DFT results

When BeO (space group P63mc, #186) (B4 structure, fully relaxed (pure) shear in the (0001)[1-100] system) is calculated with DFT-PBEsol, the true shear stress τ at γ = 1.4% is 1.91 GPa, the true shear stress τ at γ = 3.5% is 4.75 GPa, the true shear stress τ at γ = 7% is 9.31 GPa, the true shear stress τ at γ = 10.5% is 13.5 GPa, the true shear stress τ at γ = 14% is 17.2 GPa and the true shear stress τ at γ = 17.5% is 20.3 GPa.
We ran DFT-HSE06 on the chlorine-scandium pair (Cl_O–Sc_Zr) in monoclinic ZrO2 (ground-state configuration in each charge state) (remark: not checked against measurements) and found that its relaxation volume for q = +2, E_F at the VBM is 6.8 Å³, its relaxation volume in charge state +2 with the Fermi level at the conduction band minimum is 5.7 Å³, its strain derivative of the defect formation energy, dE_f/dε, for biaxial tension in the (001) plane, q = +2, E_F at the VBM is -105 meV/% and its ∂E_form/∂ε for [100] uniaxial loading with free lateral relaxation, tensile strain positive, charge +2, Fermi energy at the VBM is -7 meV/%.